Computed values

DFT-HSE06 run on Ta2Pd (No. 69) (remark: without LO-TO splitting) finished: highest phonon wavenumber at q = 0 (without LO–TO splitting) = 176 1/cm
TM run on KLiMgS2 (No. 119) finished: formation energy = -1.43 eV per atom